First-principles data

gaseous IrF2(NH2), name: amidodifluoroiridium; binary-encounter-Bethe (BEB) theory on Hartree-Fock orbitals with an ωB97M-V threshold (remark: not checked against measurements); total cross section for ionization by electron impact at 10 eV 0.0745 Å²
gaseous SnMe2Cl2, name: dichlorodimethyltin; G0W0@ωB97X-D3(BJ)//ωB97X-D3(BJ); ionization energy of occupied level 1, counted from the highest, degenerate levels grouped 10.8 eV
reconstructed clean monoclinic HfO₂(001) after O → 2 F replacement at a density of 5.7 per nm², recoil ejection of HfF from the surface, 12.41 eV kick of the HfF group as a whole away from the surface along its normal, attached through 3 Hf-O and 3 Hf-F bonds, Hf 1.69 Å below the topmost atom, 1.06 nm² cell at 0 K, one trajectory; r2SCAN molecular dynamics (remark: may be off, as the trajectory didn't conserve energy well); PE gain (t = 15.74 fs) 1.09 eV; PE gain (t = 32.63 fs) 2.22 eV; PE gain (t = 49.09 fs) 3.63 eV; PE gain (t = 69.67 fs) 5.34 eV; PE gain (t = 99.67 fs) 6.47 eV; PE gain (t = 138.33 fs) 8.12 eV
aqueous Si-B bond cleavage of SiH₂(OH)-BH₃⁻ (boron-doped silicon cluster model) by NH₂O⁻, adduct-free direct pathway, 1 M etchant, 3 added explicit waters; B3LYP-D4/C-PCM (remark: this method missed its lab check; continuum solvation is poor at so high a charge); free-energy increase ΔG at 25 °C between the two states identified by ωB97M-V as setting the barrier 119.4 kJ mol⁻¹
regular Ge-Ge bond decorated with 2 F near the Ge(001)/nitrided GeO₂ interface, d_int = 1.1 Å (in Ge, from interface #2); r²SCAN (remark: one site in one model; its rebonding leaves an atom further out short of a bond; includes a wider rearrangement of the stack; not checked against measurements); energy required to remove 2 F as free atoms, with the charge staying at +1 7.66 eV
dried amorphous SiO2, with strained, exposed Si and 1.4 free OH per nm², reaction O-H* + SiH3(NiPr2) → O-SiH3* + HNiPr2 (first ligand exchange), 1.45 nm² supercell; HSE06-D3(BJ)//r2SCAN+rVV10 (remark: r2SCAN+rVV10 missed its lab check on barriers; one patch of a glass that a learned potential made); transition-state energy relative to the separated reactants -0.66 eV; reverse activation energy relative to the adsorbed products 0.90 eV; effective barrier with desorption included (largest climb from any state to a later one along the reaction path) 0.72 eV
amorphous mixed oxide of indium, gallium and zinc in the atomic proportions 5:1:3, O atom (bonded to 2 In and 1 Zn at 1.89 to 2.10 Å), melt-quench model no. 5, without defects; HSE06 on r2SCAN geometries (remark: such values missed their lab check; a learned potential made the glass; the sign means little, as η is near 1); ¹⁷O C_Q 3.44 MHz
bare, unpassivated (001) surface of the C54 polymorph of TiSi₂, Ti atom (bonded to 4 N, and to 2 Si of the surface) of intact adsorbed Ti(NMe2)4, 0.64 nm⁻² coverage; RPBE ΔSCF on r2SCAN+rVV10 geometries (remark: its lab check passed, but had no case like this; the thin slab distorts; the surface is metastable, as it has a lower form; partly dissociated, with a bond stretched by over 18%; less sure for a transition metal in a compound); EB(Ti 2p3/2) − EB(substrate Ti 2p3/2) 1.59 eV
BeSe (beryllium selenide) (space group F4̄3m, cubic), pure shear stress on the (111) plane in the [1̄1̄2] direction; r²SCAN; E_strain at shear strain γ = 21% 128.2 meV atom⁻¹; E_strain at shear strain γ = 24.5% 175.2 meV atom⁻¹; E_strain at shear strain γ = 28% 227.7 meV atom⁻¹; E_strain at shear strain γ = 29.8% 255.0 meV atom⁻¹; E_strain at shear strain γ = 30.6% 268.5 meV atom⁻¹; E_strain at shear strain γ = 31.5% 280.7 meV atom⁻¹
amorphous mixed oxide of indium, gallium and zinc in the atomic proportions 4:1:1, O atom (of a hydroxyl; neighbours In at 2.14 Å (which has 6 O), In at 2.21 Å (5 O); H at 0.985 Å; 0.99 Å from the defect) at interstitial H (charge -1; as a hydroxyl; nearest metals In at 2.6 Å, In at 2.7 Å, In at 2.7 Å, In at 3.0 Å and In at 3.1 Å); r²SCAN (remark: not checked against measurements; a learned potential made the glass; it may ionize in a larger cell; metals trap two of the electrons, and in HSE06 such forms are almost never as stable as charge +1; without the cell's charged background, about 0.2 eV higher per unit of positive charge; with the core hole its sign may differ); O 1s BE shift (initial state only) vs. mean O BE of the defect-free film 0.37 eV; initial-state chemical shift of the O 1s XPS binding energy from the same atom's defect-free value 0.29 eV
amorphous TeO2, reaction Te-O + HF → Te-F + H-O of one molecule with one Te-O bond, at one 1.89 Å bond picked for a low transition state, with the attacked Te bonded to 4 O, and the leaving O to 2 Te at an angle of 107° to the bond; r2SCAN on r2SCAN+rVV10 geometries (remark: barely checked against measurements; a learned potential made the glass; probably about 0.2 eV too low, to judge by coupled cluster on molecules; the highest of 3 saddles); relative TS energy ΔETS (w.r.t. the gas-phase reactant and guest-free glass) -0.07 eV; transition-state energy above the molecule's lowest state beside the bond 0.56 eV
BaZrO3 (space group Pm-3m), (110) surface, cubic perovskite structure, 17.8 Å slab, relaxed in the 1×1 cell, a cut that shares one atomic plane's atoms between the two sides, with O outermost on both sides; r²SCAN (remark: on a k-mesh that may miss the band edges); calculated slab Eg (incl. surface states) 3.62 eV